{"compound": "bare Ru(0001)", "system": "reaction Hf(MeCp)2Me2 → C14H19Hf* + H* (by C-H scission; Hf(MeCp)2Me2 = dimethylbis(methylcyclopentadienyl)hafnium) at a full inhibitor layer of butanethiol (bound by BuSH → C4H9S* + ½ H2; 5.7 per nm²), less one molecule per cell,, 1.57 nm² cell", "method": "r2SCAN+rVV10", "interatomic distance between the reacting carbon and hydrogen atoms at the transition state [Å]": 1.68, "interatomic distance between the reacting hydrogen and ruthenium atoms at the transition state [Å]": 1.69, "interatomic distance between the reacting carbon and ruthenium atoms at the transition state [Å]": 2.44}
{"compound": "bare W(110) slab", "system": "reaction MoCp2H2 → C10H11Mo* + H* (by C-H scission; MoCp2H2 = bis(cyclopentadienyl)dihydridomolybdenum) at a full inhibitor layer of aniline (bound by aniline → C6H6N* + ½ H2; 2.7 per nm²), surface cell area 1.48 nm²", "method": "r2SCAN+rVV10", "remark": "an unconfirmed saddle; the inhibitors move aside, over an unknown barrier", "interatomic distance between the reacting carbon and hydrogen atoms at the transition state [Å]": 1.42, "interatomic distance between the reacting hydrogen and tungsten atoms at the transition state [Å]": 1.83, "interatomic distance between the reacting carbon and tungsten atoms at the transition state [Å]": 2.90}